Calculated properties

aqueous cleavage of the Si-O bond of Si(OH)3-OB(OH)3⁻ (a cluster model of borosilicate glass) by HF with HCl, associative mechanism, 3 additional explicit waters, preformed etchant complex at 1 mol/L by ωB97M-V/C-PCM//B3LYP-D4 (remark: this method missed its lab check) → Gibbs free energy of the fourth intermediate (adduct) relative to the separated reactants at 25 °C -43.1 kJ/mol, Gibbs energy at 25 °C of the fifth transition state, in which the silicon–oxygen bond breaks, measured from the separate reactants -41.8 kJ/mol, ΔG(separated reactants → product complex) at 25 °C -71.2 kJ/mol
H3PO4-induced splitting of SiF3-OSiH3 (SiO2 model cluster) at its Si–O bond under aqueous conditions, 2 extra explicit H2O, [etchant] = 1 M, associative pathway by r²SCAN-D4/SMD//B3LYP-D4 (remark: this method missed its lab check) → Gibbs free energy of the fourth intermediate (adduct) relative to the separated reactants at 25 °C 32.7 kJ/mol, Gibbs energy at 25 °C of the fifth transition state, in which the silicon–oxygen bond breaks, measured from the separate reactants 45.7 kJ/mol, ΔG(separated reactants → product complex) at 25 °C 27.1 kJ/mol
silicon nitride wet-etch step in which aqueous HF with acetic acid breaks the Si-N bond of the model cluster Si(NH2)2(OH)-NHSiH3, associative mechanism, 3 additional explicit waters, preformed etchant complex at 1 mol/L by PBE0-D3(BJ)/SMD//B3LYP-D4 (remark: this method missed its lab check) → Gibbs free energy of the fourth intermediate (adduct) relative to the separated reactants at 25 °C -67.0 kJ/mol, Gibbs free energy of the fifth transition state (2 H transfers) relative to the separated reactants at 25 °C -49.3 kJ/mol, free energy of intermediate 5 (adduct) at 25 °C with respect to the separated reactants -85.3 kJ/mol, Gibbs energy ΔG of transition state 6 (silicon–nitrogen bond cleavage) at 25 °C referenced to the reactants at infinite separation -67.6 kJ/mol, ΔG(separated reactants → product complex) at 25 °C -107.0 kJ/mol
the aqueous cleavage of the Si-N bond of Si(NHSiH3)(NH2)2-NHSiH3 (a cluster model of silicon nitride) by water, 3 further explicit waters, in pure water, associative path by ωB97M-V/C-PCM//B3LYP-D4 (remark: this method missed its lab check) → Gibbs free energy of the fourth intermediate (adduct) relative to the separated reactants at 25 °C 27.7 kJ/mol, free energy of intermediate 5 (adduct) at 25 °C with respect to the separated reactants 33.1 kJ/mol
aqueous-phase rupture of the Ge–N linkage in GeF3-NH2, a molecular model of surface-oxidised germanium nitride, by H2O2 whose O–O bond stays unbroken, 3 extra explicit H2O, [etchant] = 1 M, associative pathway by ωB97M-V/SMD//B3LYP-D4 (remark: this method missed its lab check) → Gibbs free energy of the fourth intermediate (adduct) relative to the separated reactants at 25 °C -68.5 kJ/mol, free energy of TS5 with respect to the isolated reactants, Ge-N rupture plus H transfer, 25 °C 16.7 kJ/mol, ΔG(separated reactants → product complex) at 25 °C -63.2 kJ/mol
aqueous etch step in which H2O, aided by the F⁻ ion, breaks the Si-O bond of the SiO2 model cluster Si(OSiH3)2F-OSiH3, 3 extra explicit H2O, [etchant] = 1 M, associative pathway by PBE0-D3(BJ)/SMD//B3LYP-D4 (remark: this method missed its lab check) → Gibbs free energy of the fourth intermediate (adduct) relative to the separated reactants at 25 °C 44.5 kJ/mol, Gibbs free energy change at 25 °C on going from the separated reactants to transition state 4 (breaking of the Si-O bond) 51.4 kJ/mol